| Formula | Symmetry | System | Functional | Remark | Result |
|---|---|---|---|---|---|
| cubic Mo | Im-3m, cubic | Cd on a lattice site (CdMo) | RPBE on r2SCAN geometries | not checked against measurements | solution energy (against bulk Cd) 1.74 eV |
| amorphous phase of In₂O₃ | - | one H2O molecule, guest in the most stable position of one cell, its centre 1.82 Å from the nearest atom of the empty glass, nearest guest–host pair H–O at 1.30 Å | r2SCAN+rVV10 | not checked against measurements; a learned potential made the glass; for the intact gas, which may also react with the glass; a lower site may be missing | solution energy (from the free gas, negative if bound) -0.03 eV; zero-point correction to the solution energy 0.04 eV |
| PtAl2 | Fm-3m | Y on Pt's site | optB86b-vdW on r2SCAN geometries | not checked against measurements | solution energy (against bulk Y and bulk Pt) 3.31 eV |
| Mo3Al | Pm-3n | Sn on Al's site | RPBE on r2SCAN geometries | not checked against measurements | solution energy (against bulk Sn and bulk Al) 1.23 eV |
| a-SiO_x with x = 1.75 (simulation cell: Si₄₀O₇₀) | - | one NH3 molecule, guest in the most stable position of one cell, its centre 2.4 Å from the nearest atom of the empty glass, nearest guest–host pair N–Si at 2.04 Å | rev-vdW-DF2 on r2SCAN+rVV10 geometries | not checked against measurements; the glass is a bond-switching model | solution energy (from the free gas, negative if bound) -0.70 eV |
| amorphous phase of MgAl₂O₄ | - | one He atom, guest in the most stable position of one cell, its centre 2.5 Å from the nearest atom of the empty glass, nearest guest–host pair He–Mg at 2.51 Å | r2SCAN+rVV10 | not checked against measurements; a learned potential made the glass | solution energy (from the free gas, negative if bound) 0.05 eV; zero-point correction to the solution energy 0.04 eV |
| amorphous GeSe2 | - | one HCl molecule, at one cell's lowest site, centred 3.3 Å from the nearest atom of the undisturbed glass, closest contact H to Se 2.26 Å | PBE0-D3(BJ) on r2SCAN+rVV10 geometries | not checked against measurements; a learned potential made the glass | solution energy (from the free gas, negative if bound) -0.49 eV |
| amorphous phase of TiO₂ | - | one N2 molecule, guest in the most stable position of one cell, its centre 1.77 Å from the nearest atom of the empty glass, nearest guest–host pair N–O at 2.40 Å | r2SCAN on r2SCAN+rVV10 geometries | not checked against measurements; a learned potential made the glass; bonds of the glass change | solution energy (from the free gas, negative if bound) 1.14 eV |
| borosilicate glass with four B to 15 Si (modelled as Si30B8O72) | - | one He atom, at one cell's lowest site, centred 3.18 Å from the nearest atom of the undisturbed glass, closest contact He to O 3.19 Å | PBE0-D3(BJ) on r2SCAN+rVV10 geometries | not checked against measurements; the glass is a bond-switching model | solution energy (from the free gas, negative if bound) -0.06 eV |
| one Fe interstitial in carbon-doped oxide (SiCOH) with one in four bridges being CH₂ | - | charge state +1, EF at midgap, averaged over the lowest-energy site of each cell | HSE06 on r2SCAN geometries | not checked against measurements; the glass is a bond-switching model | solution energy (against a free Fe atom) -0.93 eV |
| silicon-rich a-SiN:H ([H] = 13 at.%, cell composition Si₅₂N₅₆H₁₆) | - | one H2 molecule, most stable location in one simulation box, center-to-nearest-atom distance in undisturbed glass: 2.24 Å, shortest H···H contact: 2.16 Å | rev-vdW-DF2 on r2SCAN+rVV10 geometries | not checked against measurements; the glass is a bond-switching model | solution energy (from the free gas, negative if bound) -0.12 eV |
| cubic OsAl | Pm-3m, cubic | substitutional Pt on the Al site (PtAl) | PBEsol on r2SCAN geometries | not checked against measurements | solution energy (against bulk Pt and bulk Al) 1.65 eV |
| amorphous La₂O₃ with one added Bi atom | - | charge state +1, EF at midgap, averaged over the lowest-energy site of each cell | r2SCAN+rVV10 on r2SCAN geometries | not checked against measurements; a learned potential made the glass; the glass settled further in some cells | solution energy (against bulk Bi) -0.25 eV; solution energy (against a free Bi atom) -2.79 eV |
| cubic Mo₃Si | Pm-3n, cubic | substitutional Ta on the Mo site (TaMo), chemical-potential range limited by precipitation of the pure elements or by vacancies forming spontaneously, without other compounds as competing phases | r2SCAN | not checked against measurements | solution energy (Mo-rich, Ta from bulk Ta) -0.26 eV; solution energy (Si-rich, Ta from bulk Ta) -0.70 eV |
| cubic CoAl | Pm-3m, cubic | Br at an interstitial site (Brᵢ), most favorable position, Br surrounded by 4 Co and 2 Al atoms, supplied by HBr decomposition with H₂ evolution | PBEsol on rescaled r2SCAN geometries | not checked against measurements; run without spin, though r2SCAN would give the crystal moments; the small cell strains the interstitial, raising its energy | solution energy (without zero-point energy) 9.76 eV; solution energy (with zero-point energy from r2SCAN) 9.78 eV |
| ScAl | Pm-3m | In on Sc's site | RPBE on r2SCAN geometries | not checked against measurements | solution energy (against bulk In and bulk Sc) 1.30 eV |
| cubic Ni₃Al | Pm-3m, cubic | bromine trapped by the aluminum vacancy, Br coordinated by 12 Ni, vacancy formation energy included, Br referenced to Br₂ gas and removed Al to elemental Al | RPBE on rescaled r2SCAN geometries | not checked against measurements; run without spin, though r2SCAN would give the crystal moments | solution energy (without zero-point energy) 4.27 eV; solution energy (with zero-point energy from r2SCAN) 4.28 eV |
| hexagonal Ta₅N₆ | P6₃/mcm, hexagonal | substitutional Co on the N site (CoN) | r2SCAN | not checked against measurements; the ideal crystal is unstable in this method | solution energy (against bulk Co and N2) 3.61 eV |
| cubic Ni₃Si | Pm-3m, cubic | substitutional Re on the Ni site (ReNi) | optB86b-vdW on r2SCAN geometries | not checked against measurements | solution energy (against bulk Re and bulk Ni) 1.62 eV |
| trigonal Ni₂Al₃ | P-3m1, trigonal | chlorine trapped by the aluminum vacancy, lowest inequivalent Al site, Cl nearest neighbours: 3 Al, 1 Ni, host Ni off lattice sites, including creation of the vacancy, Cl from Cl₂(g), removed Al relative to pure Al | r2SCAN+rVV10 on rescaled r2SCAN geometries | not checked against measurements | solution energy (without zero-point energy) 2.51 eV; solution energy (with zero-point energy from r2SCAN) 2.53 eV |
| orthorhombic Ni₂Si | Pnma, orthorhombic | Ag at an interstitial site (Agᵢ) | RPBE on r2SCAN geometries | not checked against measurements; the whole cell distorts, so it may depend on the cell's size; it pushes an atom of Ni off its site | solution energy (against bulk Ag) 4.27 eV |
| orthorhombic TiSi₂ | Cmcm, orthorhombic | substitutional Mo on the Ti site (MoTi), chemical-potential range limited by precipitation of the pure elements or by vacancies forming spontaneously, without other compounds as competing phases | r2SCAN | not checked against measurements | solution energy (Ti-rich, Mo from bulk Mo) 1.08 eV; solution energy (Si-rich, Mo from bulk Mo) -0.33 eV |
| amorphous Ta₂N with one added Ta atom | - | inserted into the largest voids, then relaxed, average over sites | PBEsol on r2SCAN geometries | not checked against measurements; a learned potential made the glass; the glass settled further at some sites | solution energy (against bulk Ta) -0.08 eV |
| amorphous HfO₂ with one added Y atom | - | charge state +3, EF at midgap, averaged over the lowest-energy site of each cell | PBEsol on r2SCAN geometries | not checked against measurements; a learned potential made the glass; the glass settled further in some cells | solution energy (against bulk Y) -4.86 eV; solution energy (against a free Y atom) -9.48 eV |